First-principles data

crystal & space group & functional & result & experiment \\
\hline
C40 VSi2 & P6422 & PBE & lattice constant a 4.565 Å; lattice constant c 6.369 Å & a = 4.562 Å (hexagonal) \\
rocksalt FK & - & PBE+D3 & static permittivity 5.9 & static permittivity 5.5 (NaCl type, infrared reflectivity oscillator fit) \\